DFT results

According to DFT-LDA, half-Heusler TiIrAs ((001) plane strained biaxially by -1%) has a calculated band gap Eg of 0.8 eV.